First-principles data

AuSbSn (space group #216) | LAK | formation energy: 0.13 eV per atom
MgTeO4 (space group I-4) | MACE-MPA-0+D3(BJ) (machine-learned potential) (remark: without LO-TO splitting) | highest zone-center phonon frequency: 806 cm⁻¹
Cr2Ta2C3 (space group C2/m) | SevenNet-l3i5 (machine-learned potential) | lowest optical phonon at the zone centre (negative if imaginary): 91.51 cm⁻¹
Sb₂TlO₄F (space group #12) | SevenNet-0 (machine-learned potential) (remark: without LO-TO splitting) | highest zone-center phonon frequency: 523 cm⁻¹
infinite-layer LaNiO₂, -1.6% (001) biaxial strain | DFT-r2SCAN (remark: doubtful) | volume: 12.9 Å³ per atom
zinc-blende BeTe | r2SCAN+D3(BJ)-ATM | static dielectric constant: 8.1
chalcopyrite MgSiP2 (space group I-42d), at 1 GPa | GLLB-SC | computed band gap: 2.41 eV [experiment: MgSiP2 (chalcopyrite, I-42d) at ambient pressure: band gap 2.03 eV (298 K, pseudodirect, E perpendicular to c, photoconductivity)]
InGa3P4 (space group P3m1), -3.6% biaxial strain in the (10-10) plane, other dimensions held | DFT (LDA) | computed band gap: 0.67 eV
sodium lithium tin chloride NaLiSn₂Cl₆ (space group #146) | MS0 | formation energy: -1.38 eV per atom
Ruddlesden-Popper Ba₂SnO₄ (space group #139), uniaxial strain ε = +0.5% along [001] | PET-OMAD-S (machine-learned potential) | energy relative to the unstrained cell: 0.180 meV/atom | uniaxial stress, positive in tension: 0.730 GPa
CdTe (space group P3m1) | mBEEF | computed band gap: 1.23 eV [experiment: CdTe (phase not stated): band gap 1.5 eV (bulk crystal)]
cesium rubidium telluride CsRbTe (space group #216) | DFT-PBEsol | static dielectric constant: 6.1
Ca₄PoTe₃ (space group #221) | DFT-PBEsol | hole mass (harmonic mean over directions): 0.277 m_e | shear modulus (Hill average): 24.52 GPa | Young's modulus (Hill average): 60.92 GPa | highest zone-centre vibration of the computed cell: 175.6 cm⁻¹ | energy of mixing from CaPo and CaTe in the Fm-3m structure: 4.487 meV/atom | Poisson's ratio (Hill average): 0.242
WC-type NbN (space group P-6m2), -3% uniaxial strain along [11-20], other dimensions held | AM05 | lowest optical phonon at the zone centre (negative if imaginary): 551.5 cm⁻¹
CuNCO (space group #63) | rVV10 | hole mass (harmonic mean over directions): 1.124 m_e | shear modulus (Hill average): 12.75 GPa | Young's modulus (Hill average): 32.72 GPa | Poisson's ratio (Hill average): 0.283
intermetallic ScIrFeGa (space group #216) | DFT-r2SCAN (remark: doubtful: the run may have ended in a false, metastable or unconverged electronic or spin state) | lowest optical phonon at the zone centre (negative if imaginary): -83.85 cm⁻¹